{"compound": "TiW", "space_group": "#221", "method": "r²SCAN", "theoretical band gap [eV]": 0.00}
{"compound": "Sr2SbF", "space_group": "Cmcm", "method": "r²SCAN", "theoretical band gap [eV]": 1.18}
{"compound": "La4O5", "space_group": "#10", "method": "r²SCAN", "theoretical band gap [eV]": 0.46}
{"compound": "Ra8C3P3", "space_group": "#166", "method": "r²SCAN", "theoretical band gap [eV]": 0.00}
{"compound": "CoScO3 perovskite", "method": "HSE06", "theoretical band gap [eV]": 3.37}
{"compound": "inverse spinel magnesium indium sulfide", "space_group": "#74", "method": "HSE06", "theoretical band gap [eV]": 1.98}
{"compound": "La2Si2O7", "space_group": "C2/m", "method": "HSE06", "theoretical band gap [eV]": 6.27}
{"compound": "T2-MgAl2C2", "method": "r²SCAN", "theoretical band gap [eV]": 2.12}
{"compound": "VPt2Al3", "space_group": "#164", "method": "r²SCAN", "theoretical band gap [eV]": 0.00}
{"compound": "LaMn2", "space_group": "#129", "method": "r2SCAN+rVV10", "theoretical band gap [eV]": 0.00}
{"compound": "wurtzite-kesterite Ag2ZnSiS4", "experiment": "band gap = 3.28 eV (monoclinic, direct)", "method": "HSE06", "theoretical band gap [eV]": 3.00}
{"compound": "aluminum nitride (AlN)", "space_group": "#216", "experiment": "band gap = 5.34 eV (zinc blende, indirect)", "method": "r²SCAN", "theoretical band gap [eV]": 3.94}
{"compound": "Mn3InC", "space_group": "#221", "method": "r²SCAN", "theoretical band gap [eV]": 0.00}
{"compound": "FeF5", "space_group": "#109", "method": "r2SCAN+U", "theoretical band gap [eV]": 3.36}
{"compound": "yttrium fluoroselenide (YSeF)", "space_group": "#166", "method": "r2SCAN+rVV10", "theoretical band gap [eV]": 2.12}
{"compound": "Y2MgO4", "space_group": "P21/m", "method": "r²SCAN", "theoretical band gap [eV]": 3.95}
{"compound": "MnFeAs2", "space_group": "#31", "method": "r²SCAN", "theoretical band gap [eV]": 0.00}
{"compound": "AlGe3MoN5", "space_group": "#2", "method": "r²SCAN", "theoretical band gap [eV]": 0.00}
{"compound": "Co2O(PO4)", "space_group": "#15", "method": "r²SCAN", "theoretical band gap [eV]": 0.40}
{"compound": "V3Te2Se", "space_group": "#63", "method": "r2SCAN+rVV10", "theoretical band gap [eV]": 1.10}
{"compound": "Mg3VO4", "space_group": "#166", "method": "HSE06", "theoretical band gap [eV]": 3.20}
{"compound": "YInN2", "space_group": "P3m1", "method": "r²SCAN", "theoretical band gap [eV]": 1.32}
{"compound": "NbWMn6", "space_group": "P3m1", "method": "r²SCAN", "theoretical band gap [eV]": 0.00}
{"compound": "MgScNH2", "space_group": "P3m1", "method": "HSE06", "theoretical band gap [eV]": 0.83}